Task: estimate the r2SCAN on r2SCAN+rVV10 geometries result for an unsupported (100) thin film of brookite-phase TiO$_2$ with 6 cation layers (reference cell for hkl: 9.2 × 5.4 × 5.1 Å, adsorbate loading per face: 1 HCl per 28 Å²) (remark: not checked against measurements; these methods wrongly put other TiO2 phases below rutile).
Answer: energy relative to bulk rutile (P42/mnm) and isolated HCl at 0 K 100.6 meV per cation and bulk transformation energy from rutile (P42/mnm) to the polymorph from which the slab was cut -28.7 meV per cation